{"compound": "ZrGe₂Si₃N₈", "space_group": "Pm", "system": "neutral vacant N site (VN) (site 8 of 8), 42-atom simulation cell, with respect to the elemental phases", "method": "PBEsol", "E_form [eV]": 2.9}
{"compound": "β-K₂CO₃", "system": "neutral vacant C site (VC), 36-atom simulation cell, with respect to the elemental phases", "method": "PBEsol", "E_form [eV]": 6.7}
{"compound": "YAl₂N₃", "space_group": "Cmc2₁", "system": "neutral vacant N site (VN) (5-fold site), 36-atom simulation cell, with respect to the elemental phases", "method": "PBEsol", "E_form [eV]": 4.8}
{"compound": "NbMoS4", "space_group": "P-3m1", "system": "neutral Nb vacancy, 36-atom cell, from the pure elements", "method": "PET-OMat-S (machine-learned potential)", "remark": "doubtful: it includes the strain energy of another functional's geometry", "E_form [eV]": 5.7}
{"compound": "calcite-type ZnCO₃", "system": "neutral vacant Zn site (VZn), 40-atom simulation cell, with respect to the elemental phases", "method": "PET-OMat-S+D3(BJ) (machine-learned potential)", "E_form [eV]": 5.4}
{"compound": "MgAl₂", "space_group": "P3̄m1", "system": "neutral vacant Mg site (VMg), aluminum-rich, 27 atoms/cell", "method": "LDA", "E_form [eV]": 0.9}
{"compound": "CuCr2S4", "space_group": "I41/amd", "system": "neutral Cu vacancy, 28-atom cell, from the pure elements", "method": "PBEsol", "remark": "doubtful: it includes the strain energy of another functional's geometry", "E_form [eV]": 1.4}
{"compound": "MoSSe", "space_group": "P-6m2", "system": "neutral Se-on-S antisite, 24-atom cell, from the pure elements", "method": "PET-MAD-S 1.6+D3(BJ) (machine-learned potential)", "E_form [eV]": 0.5}
{"compound": "Ga₆PAs₂Sb₃", "space_group": "Pm", "system": "neutral vacant Ga site (VGa) (site 4 of 6), 24-atom simulation cell, with respect to the elemental phases", "method": "PBE+D3", "remark": "doubtful: it includes the strain energy of another functional's geometry", "E_form [eV]": 2.7}
{"compound": "MoS₂", "system": "neutral vacant S site (VS) in a sheet, biaxially strained in plane by +1.5%, supercell of 36 atoms, sulfur-rich", "method": "LDA", "E_form [eV]": 3.3}
{"compound": "BaSrCd₄P₄", "space_group": "C2/m", "system": "neutral Ba interstitial (Baᵢ), 30-atom simulation cell, with respect to the elemental phases", "method": "PBE+D3(BJ)", "remark": "doubtful: it includes the strain energy of another functional's geometry", "E_form [eV]": 0.7}
{"compound": "rock-salt ZrN", "space_group": "Fm-3m", "system": "neutral H interstitial, 32-atom cell, N-rich", "method": "optB86b-vdW", "remark": "doubtful: it includes the strain energy of another functional's geometry", "E_form [eV]": 1.4}
{"compound": "K4IrO4", "space_group": "I4/m", "system": "neutral Ir vacancy, 36-atom cell, from the pure elements", "method": "PBEsol", "E_form [eV]": 5.7}
{"compound": "BN", "space_group": "Cmc2₁", "system": "neutral vacant B site (VB), -3% biaxial (101̄0) strain, 32-atom supercell, N-rich conditions", "method": "PET-OMat-S (machine-learned potential)", "E_form [eV]": 5.7}
{"compound": "Ge₅Si₂C₅", "space_group": "Pm", "system": "neutral vacant Si site (VSi) (3-fold site), 24-atom simulation cell, with respect to the elemental phases", "method": "PBEsol", "remark": "doubtful", "E_form [eV]": 0.8}
{"compound": "CdZnW₂O₈", "space_group": "P2", "system": "neutral vacant O site (VO) (site 4 of 4), 24-atom simulation cell, with respect to the elemental phases", "method": "PBE", "remark": "doubtful: it includes the strain energy of another functional's geometry", "E_form [eV]": 4.4}
{"compound": "Al₂BAs₃", "space_group": "P3m1", "system": "neutral vacant Al site (VAl) (site 1 of 2), 24-atom simulation cell, with respect to the elemental phases", "method": "PBEsol", "remark": "doubtful", "E_form [eV]": 2.5}
{"compound": "YScSiO₅", "space_group": "C2", "system": "neutral Y interstitial (Yᵢ), 32-atom simulation cell, with respect to the elemental phases", "method": "vdW-DF2", "remark": "doubtful: it includes the strain energy of another functional's geometry", "E_form [eV]": 4.6}
{"compound": "In₂GaAl₂Sb₅", "space_group": "Cm", "system": "neutral In-on-Al antisite defect (InAl) (site 1 of 2), 30-atom simulation cell, with respect to the elemental phases", "method": "LDA", "remark": "doubtful: it includes the strain energy of another functional's geometry", "E_form [eV]": -0.1}
{"compound": "polydymite (Ni₃S₄)", "system": "neutral vacant S site (VS), sulfur-rich, 28 atoms/cell", "method": "PET-MAD-S 1.6 (machine-learned potential)", "E_form [eV]": 1.9}
{"compound": "ordered Sn₀.₂Si₀.₃Ge₀.₅", "space_group": "Cm", "system": "neutral vacant Si site (VSi) (site 1 of 2), 30-atom simulation cell, with respect to the elemental phases", "method": "r2SCAN+rVV10", "remark": "doubtful", "E_form [eV]": 2.4}
{"compound": "cubic RbZnF₃", "system": "neutral H at an interstitial site (Hᵢ), 35-atom simulation cell, with respect to the elemental phases", "method": "MACE-MPA-0 (machine-learned potential)", "E_form [eV]": 0.9}
{"compound": "InGa", "space_group": "Pm-3m", "system": "neutral In vacancy, 32-atom cell, Ga-rich", "method": "PET-OMAD-S (machine-learned potential)", "E_form [eV]": 0.5}
{"compound": "Sc₂AlN₃", "space_group": "P3̄m1", "system": "neutral vacant Sc site (VSc) (site 3 of 3), 48-atom simulation cell, with respect to the elemental phases", "method": "LDA", "remark": "doubtful: it includes the strain energy of another functional's geometry", "E_form [eV]": 10.2}
{"compound": "BiSbSe3", "system": "neutral Bi vacancy in a sheet, 35-atom cell, from the pure elements", "method": "WC", "remark": "doubtful: it includes the strain energy of another functional's geometry", "E_form [eV]": 3.2}
{"compound": "Ga3AlAs4", "space_group": "Amm2", "system": "neutral As vacancy (next to 2 Al and 2 Ga), 32-atom cell, from the pure elements", "method": "LDA", "remark": "doubtful: it includes the strain energy of another functional's geometry", "E_form [eV]": 3.8}
{"compound": "GaAlO₃", "space_group": "Cm", "system": "neutral vacant Ga site (VGa) (6-fold site), 30-atom simulation cell, with respect to the elemental phases", "method": "SevenNet-l3i5 (machine-learned potential)", "E_form [eV]": 8.9}
{"compound": "CdSn₅S₆", "space_group": "Pm", "system": "neutral S-on-Sn antisite defect (SSn) (site 3 of 5), 24-atom simulation cell, with respect to the elemental phases", "method": "rVV10", "E_form [eV]": 1.9}
{"compound": "InGa2AlAs4", "space_group": "R3m", "system": "neutral In vacancy, 32-atom cell, from the pure elements", "method": "PBE", "remark": "doubtful", "E_form [eV]": 2.7}
{"compound": "WMoGeSi3", "space_group": "Amm2", "system": "neutral Ge vacancy, 36-atom cell, from the pure elements", "method": "PBE", "E_form [eV]": 1.9}
{"compound": "LuScSi₂O₇", "space_group": "C2", "system": "neutral vacant O site (VO) (site 2 of 4), 33-atom simulation cell, with respect to the elemental phases", "method": "LAK", "remark": "doubtful: it includes the strain energy of another functional's geometry", "E_form [eV]": 6.5}
{"compound": "enargite-type Cu₃PS₄", "system": "neutral vacant Cu site (VCu) (site 1 of 2), 32-atom simulation cell, with respect to the elemental phases", "method": "TPSS", "remark": "doubtful: it includes the strain energy of another functional's geometry", "E_form [eV]": 0.2}